amorphous SiO2 with 4.1 OH per nm², tris(methylcyclopentadienyl)yttrium adsorbed, 1.45 nm² cell by transition-state theory on ωB97M-V//r2SCAN+rVV10 (remark: not checked against measurements; one patch of a glass that a learned potential made; the slab has a lower form) => Ea(molecular desorption, 250 °C) in the Arrhenius rate law 1.41 eV, log10 of the first-order rate constant for molecular desorption in s⁻¹ at 150 °C 2.6, log10 of the first-order rate constant for molecular desorption in s⁻¹ at 250 °C 5.8, log10 of the first-order rate constant for molecular desorption in s⁻¹ at 350 °C 8.0, log10 of the first-order rate constant for molecular desorption in s⁻¹ at 450 °C 9.6
(0001) face of ruthenium with atomic oxygen adsorbed in one of every four hcp hollows (2×2 periodicity), methoxo(methyl)bis(methylcyclopentadienyl)hafnium adsorbed, A = 1.01 nm² per cell by transition-state theory on rev-vdW-DF2//r2SCAN+rVV10 (remark: not checked against measurements; crowded by its periodic images) => Ea(molecular desorption, 250 °C) in the Arrhenius rate law 1.28 eV, log10 of the first-order rate constant for molecular desorption in s⁻¹ at 150 °C 6.4, log10 of the first-order rate constant for molecular desorption in s⁻¹ at 250 °C 9.4, log10 of the first-order rate constant for molecular desorption in s⁻¹ at 350 °C 11.3, log10 of the first-order rate constant for molecular desorption in s⁻¹ at 450 °C 12.7
bare W(110) surface, tris(tert-butoxy)(hydroxy)silane adsorbed on a full inhibitor layer of (dimethylamino)trimethylsilane (bound by SiMe3(NMe2) → SiC5H14N* + ½ H2; 2.0 per nm²), A = 1.48 nm² per cell by transition-state theory on r2SCAN+rVV10 (remark: not checked against measurements; with estimated vibrations) => Ea(molecular desorption, 250 °C) in the Arrhenius rate law 0.74 eV, log10 of the frequency factor for molecular desorption in s⁻¹ at 250 °C 19.7, log10 of the first-order rate constant for molecular desorption in s⁻¹ at 150 °C 10.8, log10 of the first-order rate constant for molecular desorption in s⁻¹ at 250 °C 12.6
a-HfO2 with 6.7 F/nm², MoCl5 adsorbed on a full inhibitor layer of (dimethylamino)trimethylsilane (bound by SiMe3(NMe2) + F* → C2H6N* + SiC3H9F; 2.5 per nm²), A = 1.19 nm² per cell by transition-state theory on optB88-vdW//r2SCAN+rVV10 (remark: not checked against measurements; one patch of a glass that a learned potential made; the slab has a lower form; with estimated vibrations) => Ea(molecular desorption, 400 °C) in the Arrhenius rate law 0.92 eV, log10 of the first-order rate constant for molecular desorption in s⁻¹ at 250 °C 7.6, log10 of the first-order rate constant for molecular desorption in s⁻¹ at 400 °C 9.6, log10 of the first-order rate constant for molecular desorption in s⁻¹ at 550 °C 10.9
disordered RuO2/Ru(0001) with 3.8 OH nm⁻², a stand-in for ruthenium's native oxide, tetrakis(dimethylamido)hafnium adsorbed on a full inhibitor layer of pyridine (bound by pyridine → pyridine*; 1.9 per nm²), less one molecule per cell,, A = 1.57 nm² per cell by transition-state theory on r2SCAN+rVV10 (remark: not checked against measurements; one patch of a glass that a learned potential made; with estimated vibrations) => Ea(molecular desorption, 250 °C) in the Arrhenius rate law 1.94 eV, log10 of the frequency factor for molecular desorption in s⁻¹ at 250 °C 22.2, log10 of the first-order rate constant for molecular desorption in s⁻¹ at 150 °C -0.9, log10 of the first-order rate constant for molecular desorption in s⁻¹ at 250 °C 3.5, log10 of the first-order rate constant for molecular desorption in s⁻¹ at 350 °C 6.5
bare cubic TaN(100), distorted, tetraisopropoxohafnium adsorbed, 1.54 nm² cell by transition-state theory on rev-vdW-DF2//r2SCAN+rVV10 (remark: not checked against measurements; a structure isn't fully relaxed; its electronic state is in doubt; the ideal slab's distortion is peculiar to this cell) => Ea(molecular desorption, 250 °C) in the Arrhenius rate law 4.01 eV, log10 of the first-order rate constant for molecular desorption in s⁻¹ at 150 °C -24.6, log10 of the first-order rate constant for molecular desorption in s⁻¹ at 250 °C -15.4, log10 of the first-order rate constant for molecular desorption in s⁻¹ at 350 °C -9.3, log10 of the first-order rate constant for molecular desorption in s⁻¹ at 450 °C -4.8
bare TiN(100), Mo(CO)6 adsorbed on a full inhibitor layer of methanesulfonic acid (bound by MeSO3H → CH3SO3* + ½ H2; 5.6 per nm²), less one molecule per cell,, 1.78 nm² cell by transition-state theory on rev-vdW-DF2//r2SCAN+rVV10 (remark: not checked against measurements; with estimated vibrations) => Ea(molecular desorption, 250 °C) in the Arrhenius rate law 0.56 eV, log10 of the first-order rate constant for molecular desorption in s⁻¹ at 150 °C 9.8, log10 of the first-order rate constant for molecular desorption in s⁻¹ at 250 °C 11.1, log10 of the first-order rate constant for molecular desorption in s⁻¹ at 350 °C 11.9
bare Mo(110) surface, MoO2Cl2 adsorbed on a full inhibitor layer of benzenethiol (bound by PhSH → C6H5S* + ½ H2; 2.0 per nm²), A = 1.54 nm² per cell by transition-state theory on r2SCAN+rVV10 (remark: not checked against measurements; the inhibitors move aside, over an unknown barrier; with estimated vibrations) => Ea(molecular desorption, 400 °C) in the Arrhenius rate law 2.21 eV, log10 of the frequency factor for molecular desorption in s⁻¹ at 400 °C 18.2, log10 of the first-order rate constant for molecular desorption in s⁻¹ at 250 °C -3.2, log10 of the first-order rate constant for molecular desorption in s⁻¹ at 400 °C 1.6, log10 of the first-order rate constant for molecular desorption in s⁻¹ at 550 °C 4.6
amorphous WO3 with 4.1 OH per nm² (a model of tungsten's native oxide), carrying the product of O-H* + MoOCl4 → O-MoOCl3* + HCl, H2 adsorbed, 1.46 nm² cell by transition-state theory on ωB97M-V//r2SCAN+rVV10 (remark: not checked against measurements; one patch of a glass that a learned potential made; the precursor's own reaction is doubtful; the reference surface relaxed to a lower form) => Ea(molecular desorption, 250 °C) in the Arrhenius rate law 0.03 eV, log10 of the first-order rate constant for molecular desorption in s⁻¹ at 150 °C 12.5, log10 of the first-order rate constant for molecular desorption in s⁻¹ at 250 °C 12.6, log10 of the first-order rate constant for molecular desorption in s⁻¹ at 350 °C 12.7, log10 of the first-order rate constant for molecular desorption in s⁻¹ at 450 °C 12.7
bare Co(0001), H2O adsorbed on a full inhibitor layer of 3-hexyne (bound by hexyne → C6H9* + ½ H2; 3.4 per nm²), 1.47 nm² cell by transition-state theory on r2SCAN+rVV10 (remark: this method missed its lab check on layers' densities and losses) => Ea(molecular desorption, 250 °C) in the Arrhenius rate law 0.12 eV, log10 of the frequency factor for molecular desorption in s⁻¹ at 250 °C 13.5, log10 of the first-order rate constant for molecular desorption in s⁻¹ at 150 °C 12.1, log10 of the first-order rate constant for molecular desorption in s⁻¹ at 250 °C 12.4, log10 of the first-order rate constant for molecular desorption in s⁻¹ at 350 °C 12.5, log10 of the first-order rate constant for molecular desorption in s⁻¹ at 450 °C 12.6
Si0.5Ge0.5(100), with OH on each dimer's Si and H on its Ge, on alternate sides of the row, MoO2Cl2 adsorbed on a full inhibitor layer of (dimethylamino)trimethylsilane (bound by SiMe3(NMe2) + H* → SiC3H9* + C2H7N; 3.3 per nm²), less one molecule per cell,, 1.22 nm² cell by transition-state theory on rev-vdW-DF2//r2SCAN+rVV10 (remark: not checked against measurements; one random arrangement of the alloy; with estimated vibrations) => Ea(molecular desorption, 400 °C) in the Arrhenius rate law 0.64 eV, log10 of the first-order rate constant for molecular desorption in s⁻¹ at 250 °C 11.7, log10 of the first-order rate constant for molecular desorption in s⁻¹ at 400 °C 13.1
bare Cu(111) surface, H2O adsorbed on a full inhibitor layer of butyl(dimethylamino)dimethylsilane (bound by SiMe2(nBu)(NMe2) → SiC8H20N* + ½ H2; 1.3 per nm²), A = 1.48 nm² per cell by transition-state theory on rev-vdW-DF2//r2SCAN+rVV10 (remark: r2SCAN+rVV10 missed its lab check on layers' densities and losses) => Ea(molecular desorption, 250 °C) in the Arrhenius rate law 0.27 eV, log10 of the first-order rate constant for molecular desorption in s⁻¹ at 150 °C 10.5, log10 of the first-order rate constant for molecular desorption in s⁻¹ at 250 °C 11.1, log10 of the first-order rate constant for molecular desorption in s⁻¹ at 350 °C 11.5, log10 of the first-order rate constant for molecular desorption in s⁻¹ at 450 °C 11.8
hydroxylated rutile SnO2(110) carrying 4.7 terminal OH per nm² and 4.7 bridging OH per nm², MoO2Cl2 adsorbed, A = 1.29 nm² per cell by transition-state theory on rev-vdW-DF2//r2SCAN+rVV10 (remark: not checked against measurements; sensitive to the slab's thickness) => Ea(molecular desorption, 250 °C) in the Arrhenius rate law 0.58 eV, log10 of the first-order rate constant for molecular desorption in s⁻¹ at 150 °C 10.7, log10 of the first-order rate constant for molecular desorption in s⁻¹ at 250 °C 12.1, log10 of the first-order rate constant for molecular desorption in s⁻¹ at 350 °C 12.9
bare Pt(111) surface, H2O adsorbed on a full inhibitor layer of bis(dimethylamino)dimethylsilane (bound by SiMe2(NMe2)2 → SiC6H17N2* + ½ H2; 1.2 per nm²), A = 1.67 nm² per cell by transition-state theory on optB88-vdW//r2SCAN+rVV10 (remark: r2SCAN+rVV10 missed its lab check on layers' densities and losses) => Ea(molecular desorption, 250 °C) in the Arrhenius rate law 0.41 eV, log10 of the first-order rate constant for molecular desorption in s⁻¹ at 150 °C 9.1, log10 of the first-order rate constant for molecular desorption in s⁻¹ at 250 °C 10.1, log10 of the first-order rate constant for molecular desorption in s⁻¹ at 350 °C 10.7, log10 of the first-order rate constant for molecular desorption in s⁻¹ at 450 °C 11.2
amorphous Si3N4 surface with 4.3 NH2 nm⁻² and 4.3 NH nm⁻², bis(ethylcyclopentadienyl)ruthenium adsorbed on a full inhibitor layer of (3-aminopropyl)triethoxysilane (bound by APTES → SiC9H22NO3* + H*; 1.7 per nm²), A = 1.16 nm² per cell by transition-state theory on ωB97M-V//r2SCAN+rVV10 (remark: not checked against measurements; one patch of a glass that a learned potential made; the reference layer relaxed to a lower form; the slab has a lower form; with estimated vibrations) => Ea(molecular desorption, 250 °C) in the Arrhenius rate law 0.99 eV, log10 of the first-order rate constant for molecular desorption in s⁻¹ at 150 °C 6.4, log10 of the first-order rate constant for molecular desorption in s⁻¹ at 250 °C 8.7, log10 of the first-order rate constant for molecular desorption in s⁻¹ at 350 °C 10.2
silicon (100)-(2×1) surface in which every dimer carries one OH group and one hydrogen atom (OH always on the same side of the row), tetrakis(dimethylamido)hafnium adsorbed on a full inhibitor layer of (dimethylamino)trimethylsilane (bound by SiMe3(NMe2) + H* → SiC3H9* + C2H7N; 3.4 per nm²), less one molecule per cell,, A = 1.18 nm² per cell by transition-state theory on HSE06-D3(BJ)//r2SCAN+rVV10 (remark: not checked against measurements; with estimated vibrations) => Ea(molecular desorption, 250 °C) in the Arrhenius rate law 0.78 eV, log10 of the first-order rate constant for molecular desorption in s⁻¹ at 150 °C 9.8, log10 of the first-order rate constant for molecular desorption in s⁻¹ at 250 °C 11.6, log10 of the first-order rate constant for molecular desorption in s⁻¹ at 350 °C 12.8
clean C54-TiSi2(001) surface, MoCl5 adsorbed on a full inhibitor layer of bis(dimethylamino)dimethylsilane (bound by SiMe2(NMe2)2 → SiC4H12N* + C2H6N*; 1.3 per nm²), A = 1.57 nm² per cell by transition-state theory on r2SCAN+rVV10 (remark: not checked against measurements; the inhibitors move aside, over an unknown barrier; the slab has a lower form; with estimated vibrations) => Ea(molecular desorption, 400 °C) in the Arrhenius rate law 5.88 eV, log10 of the frequency factor for molecular desorption in s⁻¹ at 400 °C 19.4, log10 of the first-order rate constant for molecular desorption in s⁻¹ at 250 °C -37.3, log10 of the first-order rate constant for molecular desorption in s⁻¹ at 400 °C -24.6, log10 of the first-order rate constant for molecular desorption in s⁻¹ at 550 °C -16.6
amorphous Al2O3 with 7.2 OH per nm², MoO2Cl2 adsorbed on a full inhibitor layer of pinacolborane (bound by HBpin + H* → BC6H12O2* + H2; 2.7 per nm²), less one molecule per cell,, 1.11 nm² cell by transition-state theory on optB88-vdW//r2SCAN+rVV10 (remark: not checked against measurements; one patch of a glass that a learned potential made; the slab has a lower form; with estimated vibrations) => Ea(molecular desorption, 400 °C) in the Arrhenius rate law 1.38 eV, log10 of the first-order rate constant for molecular desorption in s⁻¹ at 250 °C 5.0, log10 of the first-order rate constant for molecular desorption in s⁻¹ at 400 °C 8.0, log10 of the first-order rate constant for molecular desorption in s⁻¹ at 550 °C 9.9